a free-standing (110) film of 5 cation layers cut from rock salt (Fm-3m) ZnO, bare by HSE06 on r²SCAN+rVV10 geometries (remark: not checked against measurements) → energy of the crystal that it was cut from relative to the bulk wurtzite (P63mc) phase 265.5 meV per cation
a free-standing (110) film of 10 cation layers cut from rock salt (Fm-3m) GaN, bare by r²SCAN+rVV10 (remark: not checked against measurements) → energy of the crystal that it was cut from relative to the bulk wurtzite (P63mc) phase 867.8 meV per cation